| Compound | Symmetry | System | Method | Remark | Result |
|---|---|---|---|---|---|
| the first transition state in the aqueous cleavage of the Si-Ge bond of SiH-Ge at a corner of a ten-atom cage cut from silicon and capped with H, as on a (111) face, with Si elsewhere (a cluster model of SiGe) by HF2⁻ | - | 3 further explicit waters, etchant at 1 mol/L, associative path; at this point: Si-F forms | B3LYP-D4/C-PCM | - | Si-Ge distance (bond to the leaving group) 2.493 Å; magnitude of the imaginary frequency 93 cm-1; Si-F distance (forming bond) 2.126 Å; angle between the forming bond and the bond to the leaving group 175 degrees |
| amorphous In-Ga oxide (In:Ga = 2:1) | - | Ga atom (bonded to 4 O; to 5 O without the defect; 2.26 Å from the defect) at interstitial H (charge -1; as a hydroxyl; nearest metals Ga at 2.3 Å, In at 2.4 Å, In at 2.5 Å, In at 2.7 Å and In at 2.8 Å) | r²SCAN | not checked against measurements; a learned potential made the glass; it may ionize in a larger cell; metals trap two of the electrons, and in HSE06 such forms are almost never as stable as charge +1; without the cell's charged background, about 0.2 eV higher per unit of positive charge; with the core hole its sign may differ | initial-state Ga 1s binding-energy shift (relative to its element's mean in the defect-free film) 0.20 eV; initial-state Ga 1s binding-energy shift (relative to the same atom without the defect) -0.05 eV |
| Si(100)-(2×1), with one H on each dimer atom | - | reaction Si-H* + BMe3 → Si-BMe2* + CH4 (ligand exchange on a hydrogen-ended surface), 1.18 nm² cell | transition-state theory on HSE06-D3(BJ)//r²SCAN+rVV10 | not checked against measurements | log10 of the rate of crossing the barrier in s⁻¹ (from the gas at 1 Torr, per free site, 100 °C) -8.9; log10 of the rate of crossing the barrier in s⁻¹ (from the gas at 1 Torr, per free site, 200 °C) -7.1; log10 of the rate of crossing the barrier in s⁻¹ (from the gas at 1 Torr, per free site, 300 °C) -5.8; log10 of the rate of crossing the barrier in s⁻¹ (from the gas at 1 Torr, per free site, 400 °C) -4.9; log10 of the rate constant of crossing the barrier in s⁻¹ (from the adsorbed state, 100 °C) -2.4; log10 of the rate constant of crossing the barrier in s⁻¹ (from the adsorbed state, 200 °C) 0.3 |
| c-boron monoarsenide | - | manganese atom occupying a boron lattice site (Mn$_{B}$), total magnetization (μB): 4 for q = 0, 5 for q = -1 | DD-r²SCAN | such values missed their lab check | emission width at 0 K (electron capture at charge 0) 0.11 eV; emission width at 0 K (hole capture at charge -1) 0.10 eV |
| intact Si-O bond near the HfSiO$_{4}$/Si interface on the (001) face | - | 0.1 Å into the Si from interface 1, the upper (001) face of Si against HfSiO4, total charge 0, reaction: Si-O + HF → Si-F + H-O | RPBE | one path at one site in one model; not checked against measurements | energy of the initial state relative to the neutral site alone and HF in the gas 0.20 eV |
| aluminium nitride (AlN) | - | complex formed by an oxygen atom occupying a nitrogen lattice site and a magnesium atom occupying an aluminum lattice site (O$_{N}$–Mg$_{Al}$), charge +1, spin 1/2, about Cs symmetry, nucleus: N with 3 Al at 1.91 Å and 1 Mg at 2.21 Å, with the most spin | DD-PBE0 on HSE06 geometries | - | isotropic ¹⁴N hyperfine coupling a 14.9 MHz; axial ¹⁴N hyperfine coupling b (A∥ = a + 2b) 29.4 MHz; quadrupole coupling eQVzz/h of ¹⁴N 5.02 MHz; net spin on the atom (in its Voronoi cell) 0.620 electrons |
| α-cristobalite SiO2(101) with 4.9 single silanols per nm² | - | band of the O-H stretch of OH bonded to Si (one mode per cell) at the reacting site after the step O-HfBr3* + NH3 → O-HfBr2(NH2)* + HBr (earlier: HfBr4 binds at O-H and loses Br as HBr), 1.6 nm² cell | PBEsol | not checked against measurements; another conformer than in r2SCAN+rVV10; the product may have lower forms; rough, from few k-points | infrared intensity (per cell, summed over both in-plane directions) 370 km/mol |
| theta-aluminium oxide | - | complex formed by a silicon atom occupying an aluminum lattice site and a silicon atom occupying an aluminum lattice site (Si$_{Al}$–Si$_{Al}$), charge +1, spin 1/2, on the Al site with 4 O at a mean 1.77 Å and the Al site with 4 O at a mean 1.77 Å, about Cs symmetry, nucleus: Al with 6 O at 1.86 to 2.00 Å, 3.31 Å from the atom with the most spin | PBEsol on HSE06 geometries | this charge is never the stable one | quadrupole coupling eQVzz/h of ²⁷Al 3.41 MHz; net spin on the atom (in its Voronoi cell) 0.020 electrons |
| non-polar orthorhombic (Pbcn) HfO2 with Se on 1.56% of the anion sites | - | supercell of Hf$_{32}$O$_{63}$Se, σ$_{ij}$ = 0 for all components | r²SCAN+rVV10 | - | effective coordination number of Hf 5.8; mean bond length of Hf 2.085 Å; effective coordination number of O 2.9; mean bond length of O 2.084 Å; effective coordination number of Se 3.8; mean bond length of Se 2.553 Å |
| cubic aluminium phosphide (AlP) | F$\bar{4}$3m | Cu substituting for Al at the P core of a 30° Shockley partial, Burgers vector 1/6⟨112⟩, line along ⟨110⟩, glide plane (111), core structure: glide set, with its core atoms paired along the line, one defect per 15.5 Å of line | r²SCAN | not checked against measurements | transition level above the bulk valence band (+1/0, in the bulk) 0.10 eV; transition level above the bulk valence band (0/-1, in the bulk) 0.54 eV; transition level above the bulk valence band (-1/-2, in the bulk) 1.17 eV |
| pristine Ta(110) | - | ordered monolayer of the alcohol C8H18O (R-OH → RO* + ½ H2, R = octyl), 4.35 molecules/nm², 1 per cell | optB88-vdW on rev-vdW-DF2 geometries | not checked against measurements | reaction energy per molecule (from the uncoated surface and the gas, negative if favourable) -3.08 eV |
| pristine Ir(111) | - | O atom (bonded to N) of intact adsorbed Co(CO)3(NO), coverage 0.98 × 10¹⁴ cm⁻² | RPBE ΔSCF on r²SCAN+rVV10 geometries | its lab check passed, but had no case like this; at best metastable, as a reacted form is lower; a charge-transfer final state, so the main line may lie higher | core-level O 1s binding energy (from the Fermi level, calibrated to one measured line) 532.77 eV |
| Tl-substituted GaAs (F-43m, Ga-site dopant fraction 6.25%, dopant concentration 1.4×10²¹ cm⁻³) | - | periodically doped with neutral impurities, r2SCAN cell parameters from before doping, excluding SOC | HSE06 on r²SCAN geometries | not checked against measurements | dopant scattering potential for electrons (rms matrix element times cell volume, between states 1.11 Å⁻¹ apart and 0.41 eV from the band edge) 23 eV Å³ |
| amorphous indium gallium oxide with an atomic In:Ga ratio of 1:2 | - | O atom (bonded to 2 In and 1 Ga; 2.13 Å from the defect) at an O vacancy with one H 4.3 Å away (charge +1; as H on metal; the missing O was bonded to 1 In and 2 Ga; the metals nearest to the vacant site are Ga at 1.9 Å, In at 2.0 Å, Ga at 2.3 Å, In at 2.9 Å and Ga at 3.5 Å) | r²SCAN | such values missed their lab check; a learned potential made the glass | quadrupole coupling C_Q of ¹⁷O 3.96 MHz; field-gradient asymmetry η 0.52 |
| H$_{2}$O* → OH* + H* on Mo(321) already carrying 3.0 × 10¹⁴ (CH$_{3}$)$_{3}$CN/cm² | - | surface cell area 1.67 nm² | harmonic transition-state theory on rev-vdW-DF2 | this method missed its lab check on clean surfaces' barriers; the layer rearranges into a lower form than its reference; the layer has a lower arrangement that the search missed; counts from the reactant's rearranged layer; the top may be too high, as its layer is in a higher form than the reactant's; the search may have missed a lower arrangement of the layer | log10 of the forward rate constant in s⁻¹ (200 °C) 10.5; log10 of the forward rate constant in s⁻¹ (300 °C) 10.9; log10 of the forward rate constant in s⁻¹ (400 °C) 11.2 |
| interstitial Ti atom in a-SiOₓ (x = 1.5) | - | lowest-energy site per supercell, averaged over supercells | r²SCAN | not checked against measurements; the glass is a bond-switching model; inside a band | transition level above valence band (+3/+2) -1.29 eV |